DFT results

LC-ωPBE-D3(BJ)/SMD//B3LYP-D4 gives the aqueous-phase oxidation of Si(OH)2F-CH3 at its Si-C bond by H2O2 with F⁻ anion (cluster model of a low-k organosilicate) (3 additional explicit water molecules, 1 M preassociated etchant, stepwise oxidation) (remark: this method missed its lab check; the change with temperature is unreliable) a log₁₀(k_TST/s⁻¹) per bond (80 °C, [preassociated etchant] = 1 M) of -13.6.
r2SCAN predicts that a H_i-P_Si pair in hafnium orthosilicate [I41/amd] (charge 0, atom: P with 1 H at 1.39 Å and 4 O at 1.61 to 1.67 Å, part of the defect) has a P Bader charge q (ground state) of 3.56 e.
PBEsol gives Al on Ge's site next to As on Ge's site in diamond-cubic Ge [Fd-3m] (at the measured lattice, charge 0, C3v symmetry) an average Al–Ge bond length (3 bonds of the defect Al, 64-site supercell, single k-point) of 2.443 Å.
r2SCAN ΔSCF on r2SCAN+rVV10 geometries gives an N atom (in C2H6N; bonded to 2 C, and to Si of the surface) of reacted Zr(NMe2)4 (split into C6H18FN3Zr (with F from the slab, on O and Si) and C2H6N (on Si)) on (101)-oriented α-cristobalite SiO2 with 4.9 × 10¹⁴ surface F atoms/cm² (surface concentration Γ = 0.61 nm⁻²) (remark: its lab check passed, but had no case like this; other products may be lower) an E_B(N 1s) (adsorbate-free surface E_vac = 0, calibrated to one experimental line) of 405.16 eV.